First-principles data

compound	space group	theory	remark	mean altermagnetic spin-splitting energy calculated with the HSE06 hybrid functional [eV]
YFeO$_3$	P6$_3$/mmc	a test of r²SCAN+U's magnetic order (no splitting calculated)	-	0.000
CsMnF$_4$	P4/n	a test of r²SCAN+rVV10's magnetic order (no splitting calculated)	-	0.000
MnOF	P4$_1$2$_1$2	a test of r²SCAN+U's magnetic order (no splitting calculated)	-	0.000
alpha-AgF$_2$	Pbca	a study of an altermagnet's splitting in HSE06 (with r²SCAN+rVV10's k-mesh correction)	-	0.040
Co$_2$(PO$_4$)F	C2/m	a test of r²SCAN+U's magnetic order (no splitting calculated)	-	0.000
CuFeO(PO$_4$)	C2/c	a study of an altermagnet's splitting in HSE06 (with r²SCAN's k-mesh correction)	from a coarse k-mesh	0.085
Fe$_2$O(PO$_4$)	C2/c	a study of an altermagnet's splitting in HSE06 (with PBE+U's k-mesh correction)	-	0.244
CuGeO$_3$	P2$_1$/c	a test of r²SCAN's magnetic order (no splitting calculated)	-	0.000
CoPdF$_4$	I4$_1$md	a study of an altermagnet's splitting in HSE06 (with r²SCAN+U's k-mesh correction)	from a coarse k-mesh	0.050
Fe(OH)$_2$F	Cc	a study of an altermagnet's splitting in HSE06 (with r²SCAN's k-mesh correction)	-	0.051
Rb2Mn3Se4	Ibam	a test of r²SCAN's magnetic order (no splitting calculated)	-	0.000
FeTaO$_4$	C2/m	a test of r²SCAN+U's magnetic order (no splitting calculated)	-	0.000
Sm2MnFeO6	P21/c	a test of r²SCAN's magnetic order (no splitting calculated)	-	0.000
CoO$_2$	Ima2	a study of an altermagnet's splitting in HSE06 (with r²SCAN+U's k-mesh correction)	-	0.043
NaFe(TeO$_3$)$_2$	P2$_1$/c	a study of an altermagnet's splitting in HSE06 (with r²SCAN's k-mesh correction)	from a coarse k-mesh	0.040
SrCo(AsO$_4$)(OH)	P2$_1$2$_1$2$_1$	a study of an altermagnet's splitting in HSE06 (with r²SCAN+U's k-mesh correction)	from a coarse k-mesh	0.006
TcO(SO$_4$)	C2/c	a test of r²SCAN's magnetic order (no splitting calculated)	-	0.000
CsMnPO$_4$	Pna2$_1$	a study of an altermagnet's splitting in HSE06 (with r²SCAN+rVV10's k-mesh correction)	from a coarse k-mesh	0.015
tetragonal Cs₂RuCl₄F₂	I4/mmm, tetragonal	a test of r²SCAN+rVV10's magnetic order (no splitting calculated)	-	0.000
ReBr2Cl2	Fdd2	a study of an altermagnet's splitting in HSE06 (with r²SCAN+rVV10's k-mesh correction)	-	0.054
alpha-MnTe	P63/mmc	a study of an altermagnet's splitting in HSE06 (with r²SCAN's k-mesh correction)	from a coarse k-mesh	0.220
MnGeCl4	Fdd2	a study of an altermagnet's splitting in HSE06 (with r²SCAN+U's k-mesh correction)	-	0.035
Gd2NiRuO6	P21/c	a study of an altermagnet's splitting in HSE06 (with r²SCAN+U's k-mesh correction)	-	0.046
CoGeS$_3$	P4$_2$/mcm	a study of an altermagnet's splitting in HSE06 (with r²SCAN's k-mesh correction)	-	0.104